Simulation summary

Compound; Symmetry; System; Theory; Result; lab value
diplatinum silicide; P31m; -; PBEsol; "cell length a 6.478 Å; c-axis length 3.558 Å"; -
SiAl7; P4/mmm; Sn substituting for Si, 1 in 8; PBEsol; "cell length a 5.688 Å; c-axis length 3.978 Å; mean dopant-site bond length (CN = 12) 2.915 Å; change in average atomic volume 1.331 %"; -
1T-hafnium diselenide; -; Ta_Hf, 1 in 9; PBE+D3(BJ); "cell length a 3.685 Å; c-axis length 6.132 Å; mean dopant-site bond length (CN = 6) 2.604 Å; change in average atomic volume -2.188 %"; -
ZrTiN2Cl2; P2/m; -; PBE+D3(BJ); "cell length a 6.026 Å; unit-cell edge length b 3.490 Å; c-axis length 9.306 Å; crystal density 4.138 g/cm3; mean nearest-neighbour distance 2.229 Å; angle between the a and c axes of the conventional cell 102.5 degrees"; -
beta-mercury sulfide; -; -; PBEsol; cell length a 5.884 Å; a = 5.852 Å (sphalerite, 298 K)
manganese thiochromite; I4_1/amd; -; PBEsol; "cell length a 6.973 Å; c-axis length 9.850 Å"; -
InSbSeTe2; R3m; -; r2SCAN+D3(BJ); "cell length a 4.184 Å; c-axis length 29.82 Å; crystal density 6.290 g/cm3; mean nearest-neighbour distance 2.919 Å; average spacing between adjacent layers 9.941 Å"; -
ZnCdTe2; R3m; -; PBE; "cell length a 4.519 Å; c-axis length 22.27 Å"; -
RhPt; R-3m; Ni_Pt, 6.25% Ni; PBEsol; "cell length a 2.717 Å; c-axis length 13.27 Å; mean dopant-site bond length (CN = 12) 2.682 Å; change in average atomic volume -0.921 %"; -
HfZrO4; P21/m; -; PBE; "cell length a 6.379 Å; unit-cell edge length b 3.613 Å; c-axis length 6.382 Å; crystal density 8.074 g/cm3; mean nearest-neighbour distance 2.075 Å; angle between the a and c axes of the conventional cell 111.1 degrees"; -
LaPdGa3; I-4m2; -; LDA; "cell length a 4.228 Å; c-axis length 10.42 Å"; -
Ga6Al2TeSe7; P3m1; Si_Al (site 2 of 2), 16.7% Si; PBE+D3(BJ); "cell length a 3.812 Å; c-axis length 31.99 Å; mean dopant-site bond length (CN = 4) 2.449 Å; change in average atomic volume -0.281 %"; -
Ga5Al2PAs6; Cm; -; PBEsol; "cell length a 6.902 Å; unit-cell edge length b 3.984 Å; c-axis length 22.89 Å"; -
Gd4TiO4Se4; C2/m; Cl substituting for Se (6-fold site), 12.5% Cl; PBEsol; "cell length a 15.68 Å; unit-cell edge length b 3.732 Å; c-axis length 9.597 Å; mean dopant-site bond length (CN = 6) 3.127 Å; change in average atomic volume -0.319 %"; -
Mg2ZnO3; P-3m1; Bi_Mg (site 3 of 3), 1 in 16; r2SCAN; "cell length a 3.041 Å; c-axis length 14.85 Å; mean dopant-site bond length (CN = 6) 2.303 Å; change in average atomic volume 5.068 %"; -
Mg3NP; Pnma; -; PBE; "cell length a 5.923 Å; unit-cell edge length b 8.366 Å; c-axis length 5.930 Å; crystal density 2.665 g/cm3; mean nearest-neighbour distance 2.228 Å; separation of the closest pair of atoms 2.123 Å"; -